Simulation summary

We ran r2SCAN+U+V on InMn2NaS4 [P-3m1] (element: Mn) and found that its mean U by linear response in r2SCAN is 5.52 eV and its mean V to the ligands by linear response in r2SCAN is 0.41 eV.

When LiFeH3 [Pm-3m] is calculated with r2SCAN meta-GGA, the density is 3.33 g/cm³, the energy above competing phases is 136 meV/atom and the cohesive energy is 2.74 eV/atom.

We ran r2SCAN meta-GGA on Co7Y12 [Im-3] and found that its largest atomic moment is 1.88 μB, its magnetisation is 0.03 T, its size of the spin polarisation at Fermi level is 42 % and its lead of parallel spins over the best other order is 9 meV per magnetic atom.

We ran r2SCAN+U+rVV10 on TiMnLiI6 [P312] and found that its formation energy is -0.93 eV per atom.